First-principles data

With r2SCAN+SOC, we obtain for the (010) surface of Al2 Ga2 N1 P3 (Cm) (9.1 Å film) a VBM depth below vacuum of 5.57 eV.